Calculated properties

LiBr (space group F-43m), I substituting for Br, 1 in 27 / HSE / substitution energy: 0.7 eV
Rh2O3(II)-type aluminum oxide, point defect Ni_Al, on 1 of 16 sublattice sites / GGA-PBEsol / substitution energy: 6.0 eV